[r2SCAN+U] chromium tantalum oxide (CrTaO4) [P2/m, No. 10]: net moment = 0.0 μB/atom
[DFT-r2SCAN] Cd2ZnGa3As3S3 [Pmm2]: net moment = 0.0 μB/atom
[r2SCAN+U] TaWO2F4 [I4/m, No. 87]: net moment = 0.0 μB/atom
[DFT-r2SCAN] CuGeSiAsTe [P21/c, No. 14]: net moment = 0.0 μB/atom
[DFT-r2SCAN] strontium lutetium nickel hydride (SrLuNiH5) [P21/m, No. 11]: net moment = 0.0 μB/atom
[r2SCAN+rVV10] Ti(NH3)2(CH4)F4·H2O [P1, No. 1]: net moment = 0.0 μB/atom
[DFT-r2SCAN] gallium tin oxide (Ga4SnO8) [C2/m, No. 12]: net moment = 0.0 μB/atom
[r2SCAN+rVV10] Se5S [C2/c]: net moment = 0.0 μB/atom
[r2SCAN+rVV10] intermetallic Rb4Pd [P-3m1, No. 164]: net moment = 0.0 μB/atom
[DFT-r2SCAN] platinum copper germanide (Pt2Cu5Ge) [Pbam, No. 55]: net moment = 0.0 μB/atom
[DFT-r2SCAN] KNaAl2Te4 [P4/mcc]: net moment = 0.0 μB/atom
[HSE06+D3] Si2S [P63/mmc, No. 194]: net moment = 0.0 μB/atom